1. Sn4Pb4C5Ge3 [No. 156]: r2SCAN DOS near E_F (about ±0.4 eV) 0.286 states/eV per atom
2. ZrTi7N4 [Amm2], -3% uniaxial strain along [001], other dimensions held: PBE DOS near E_F (about ±0.4 eV) 0.520 states/eV per atom, E_strain 15.21 meV atom⁻¹, axial stress under uniaxial loading (tensile positive) -13.15 GPa